formula & case & method & remark & local magnetic moment (Hirshfeld) on the Cu antisite atom [μB] \\
\hline
Cu substituting for Al at the coincidence interface of Al-terminated θ-CuAl2(001) with TiN(001) & most stable site, 0.72 nm² per antisite atom, 1:4 coincidence of surface unit cells, 0° in-plane rotation, strain in TiN of 0.3% and 0.3% & r2SCAN meta-GGA & an idealized interface, with no sites tried inside the TiN & 0.00 \\